Computed values

compound	symmetry	theory	result
triclinic C7H16N6O3	P-1	r2SCAN+rVV10	effective mass of electrons at an angle of 13° to the crystallographic b axis 0.90 m_e; me* at 12° from [111] 2.9 m_e; me* at 17° from [10−1] 4.9 m_e
orthorhombic Pr3RuO7 (praseodymium ruthenium oxide)	Amm2	DFT-r2SCAN	electron mass parallel to the a-axis 0.92 m_e; conduction-band effective mass along b 4.6 m_e; electron mass parallel to the c-axis 9.0 m_e
orthorhombic K2TlI3 (potassium thallium iodide)	Immm	r2SCAN+rVV10	conduction-band effective mass along b 0.20 m_e; electron mass parallel to the a-axis 1.4 m_e; electron mass parallel to the c-axis 2.1 m_e
trigonal CsTmSnCl6 (cesium thulium tin chloride)	P312	r2SCAN+rVV10	electron effective mass in the ab plane 2.4 m_e; electron mass parallel to the c-axis 3.4 m_e
6H hexagonal perovskite rubidium magnesium chloride	-	r2SCAN+rVV10	electron effective mass in the ab plane 0.38 m_e; electron mass parallel to the c-axis 0.66 m_e
TlCuMn2Cl8	P-3	r2SCAN+U+rVV10	electron effective mass in the ab plane 2.0 m_e; electron mass parallel to the c-axis 0.97 m_e
monoclinic K2CdNpSe4 (potassium cadmium neptunium selenide)	P2/m	r2SCAN+rVV10	conduction-band effective mass along b 4.9 m_e
C9H6N2S	P-1	r2SCAN+rVV10	effective electron mass at 7° to the ab-plane normal 1.1 m_e; effective mass of electrons at an angle of 12° to the crystallographic b axis 5.2 m_e; electron effective mass at 12° from the normal to the bc plane 19 m_e
triclinic C14H16FN5O3	P-1	r2SCAN+rVV10	me* at 3° from a 1.6 m_e; me* at 20° from [1−1−1] 10 m_e; electron effective mass at 12° from the normal to the ac plane 36 m_e
monoclinic Ca2LuRuO6 (calcium lutetium ruthenium oxide)	C2/m	DFT-r2SCAN	conduction-band effective mass along the bc-plane normal 0.68 m_e; conduction-band effective mass along b 1.2 m_e; electron mass parallel to the c-axis 1.2 m_e
ZrCl2	P-1	r2SCAN+rVV10	effective mass of electrons at an angle of 5° to the crystallographic b axis 1.3 m_e; effective electron mass at 23° to the ab-plane normal 9.7 m_e; electron effective mass at 4° from the normal to the bc plane 32 m_e
monoclinic KNa7Pb2O7 (potassium sodium lead oxide)	P2_1/c	DFT-r2SCAN	conduction-band effective mass along b 0.70 m_e; electron mass parallel to the c-axis 0.72 m_e; electron mass parallel to the a-axis 25 m_e
triclinic C12H8Cl5NO	P-1	r2SCAN+rVV10	me* at 10° from a 5.4 m_e; me* at 10° from [01−1] 9.4 m_e; me* at 23° from [111] 14 m_e
Sr3BrCl5	C2/m	r2SCAN+rVV10	me* at 2° from [101] 0.40 m_e; me* at 15° from [10−1] 0.49 m_e; conduction-band effective mass along b 0.50 m_e
NaLa2WO6	P21/c	r2SCAN+U	conduction-band effective mass along b 3.2 m_e; electron effective mass at 23° from the normal to the bc plane 11 m_e; me* at 4° from [10−1] 24 m_e
triclinic C6H4O2N2	P-1	r2SCAN+rVV10	me* at 16° from [111] 2.1 m_e; me* at 8° from [10−1] 3.8 m_e; effective mass of electrons at an angle of 8° to the crystallographic b axis 5.5 m_e
monoclinic MgSb2Se4	C2/m	r2SCAN+rVV10	electron mass parallel to the c-axis 0.13 m_e; conduction-band effective mass along b 0.16 m_e; conduction-band effective mass along the bc-plane normal 0.42 m_e
Ba3GdRu2O9	P63/mmc	DFT-r2SCAN	electron effective mass in the ab plane 2.1 m_e; electron mass parallel to the c-axis 1.1 m_e
tetragonal SrAl2Te4 (strontium aluminum telluride)	P4/nbm	r2SCAN+rVV10	electron effective mass in the ab plane 0.33 m_e; electron mass parallel to the c-axis 0.26 m_e
orthorhombic PaCr2IO8	Cmmm	DFT-r2SCAN	conduction-band effective mass along b 0.36 m_e; electron mass parallel to the c-axis 2.1 m_e; electron mass parallel to the a-axis 12 m_e
rhombohedral ordered Hg0.25Zn0.75CO3	R32	DFT-r2SCAN	electron effective mass in the ab plane 0.66 m_e; electron mass parallel to the c-axis 1.5 m_e
SrFeNpO5	C2/c	r2SCAN+U	effective mass of electrons at an angle of 2° to the crystallographic c axis 1.0 m_e; conduction-band effective mass along b 6.4 m_e; electron effective mass at 2° from the normal to the bc plane 11 m_e
monoclinic PmPuBr5 (promethium plutonium bromide)	P2_1/m	r2SCAN+rVV10	conduction-band effective mass along b 0.82 m_e; effective electron mass at 2° to the ab-plane normal 9.2 m_e; me* at 2° from a 31 m_e
rhombohedral Li4Y3NpTe8 (lithium yttrium neptunium telluride)	R-3m	r2SCAN+rVV10	electron effective mass in the ab plane 0.35 m_e; electron mass parallel to the c-axis 0.52 m_e
Li2TaO3	C2/m	DFT-r2SCAN	me* at 13° from [10−1] 1.3 m_e; me* at 13° from [101] 2.0 m_e; conduction-band effective mass along b 3.8 m_e
(H3O)Cl·5H2O	Pbcm	r2SCAN+rVV10	conduction-band effective mass along b 0.48 m_e; electron mass parallel to the a-axis 0.49 m_e; electron mass parallel to the c-axis 0.51 m_e
triclinic C10H16Cl2N4O8	P-1	r2SCAN+rVV10	effective mass of electrons at an angle of 9° to the crystallographic b axis 17 m_e; effective electron mass at 12° to the ab-plane normal 20 m_e; electron effective mass at 2° from the normal to the bc plane 34 m_e
ZnMnF4	Pnc2	r2SCAN+U	electron mass parallel to the a-axis 0.49 m_e; electron mass parallel to the c-axis 0.49 m_e; conduction-band effective mass along b 0.51 m_e
orthorhombic La2OSe2	Ibam	DFT-r2SCAN	electron mass parallel to the c-axis 0.36 m_e; conduction-band effective mass along b 0.38 m_e; electron mass parallel to the a-axis 0.83 m_e
tetragonal PuMg2H7 (plutonium magnesium hydride)	P4_12_12	DFT-r2SCAN	electron effective mass in the ab plane 24 m_e; electron mass parallel to the c-axis 4.0 m_e
monoclinic NbAg3Br2Cl6	C2/m	r2SCAN+rVV10	conduction-band effective mass along b 1.8 m_e; effective electron mass at 13° to the ab-plane normal 2.3 m_e; me* at 13° from a 3.2 m_e
monoclinic GdVO8Se2	P2_1/m	DFT-r2SCAN	conduction-band effective mass along b 0.92 m_e